DFT results

1. K2N2Cl [C2/m], (010) facet, t_film = 12.6 Å: DFT-r2SCAN mean nearest-neighbour (NN) spacing 2.178 angstrom, vertical distance between the film's topmost and bottommost nuclei 10.79 angstrom, minimum distance between any two atoms 1.146 angstrom
2. MgCd4Se2Te3 [Cm], (010) surface, 8.9 Å film: DFT-HSE06 mean nearest-neighbour (NN) spacing 2.652 angstrom, vertical distance between the film's topmost and bottommost nuclei 7.419 angstrom, minimum distance between any two atoms 2.511 angstrom
3. ScInN2 [P3m1], (11-20) surface, 5.3 Å film: DFT-HSE06 mean nearest-neighbour (NN) spacing 2.047 angstrom, vertical distance between the film's topmost and bottommost nuclei 3.672 angstrom, minimum distance between any two atoms 1.951 angstrom
4. Co3Ru5 [P3m1], (11-20) facet, t_film = 6.6 Å: DFT-PBEsol mean nearest-neighbour (NN) spacing 2.453 angstrom, vertical distance between the film's topmost and bottommost nuclei 5.209 angstrom, minimum distance between any two atoms 2.302 angstrom
5. Rh5Cr2, (001)-oriented slab, ~10 Å slab cut parallel to {11-23} of the hexagonal parent structure, with Au occupying the outermost Rh sites: DFT-PBEsol (remark: doubtful) mean nearest-neighbour (NN) spacing 2.532 angstrom, vertical distance between the top and bottom atoms 9.802 angstrom, distance from a substituent to the closest unsubstituted atom of the slab 2.649 angstrom
6. Bi2Te2Se [P21/m], (010) facet, t_film = 4.3 Å: DFT-HSE06 mean nearest-neighbour (NN) spacing 2.775 angstrom, vertical distance between the film's topmost and bottommost nuclei 3.551 angstrom, minimum distance between any two atoms 2.642 angstrom
7. AlNi4 [Imma], (001) facet, t_film = 17.8 Å: DFT-r2SCAN mean nearest-neighbour (NN) spacing 2.356 angstrom, vertical distance between the film's topmost and bottommost nuclei 16.53 angstrom, minimum distance between any two atoms 2.275 angstrom
8. AlCu2, (001)-oriented slab, thickness ≈ 8 Å, indexed as {0001} in the underlying hexagonal cell, Ti substituted for the outermost Al: DFT-PBEsol mean nearest-neighbour (NN) spacing 2.507 angstrom, vertical distance between the top and bottom atoms 6.640 angstrom, distance from a substituent to the closest unsubstituted atom of the slab 2.564 angstrom
9. PdPt4Fe5 [P4/mmm], (110) facet, t_film = 7.6 Å: DFT-PBEsol mean nearest-neighbour (NN) spacing 2.597 angstrom, vertical distance between the film's topmost and bottommost nuclei 5.721 angstrom, minimum distance between any two atoms 2.552 angstrom
10. Ta2Te3 [P21/m]: DFT-PBEsol mean nearest-neighbour (NN) spacing 2.756 angstrom, unit cell dimension b 3.534 angstrom, average distance d_avg from Te to the 3 nearest atoms 2.789 angstrom
11. Pt2Cu5 [C2/c], (001) surface, 10.2 Å film: DFT-r2SCAN mean nearest-neighbour (NN) spacing 2.517 angstrom, vertical distance between the film's topmost and bottommost nuclei 9.426 angstrom, minimum distance between any two atoms 2.484 angstrom
12. TlThTe2Br [P21/m], (001) facet, t_film = 9.1 Å: DFT-r2SCAN mean nearest-neighbour (NN) spacing 3.046 angstrom, vertical distance between the film's topmost and bottommost nuclei 7.304 angstrom, minimum distance between any two atoms 2.808 angstrom